DFT-r2SCAN gives IrNi3Mg2Si4 [P-4m2] an interband ε2 at 0.5 eV of 53, an interband ε2 at 0.75 eV of 52, an interband ε2 at 1 eV of 30, an interband ε2 at 1.25 eV of 26, an interband ε2 at 1.5 eV of 30 and an interband ε2 at 2 eV of 20.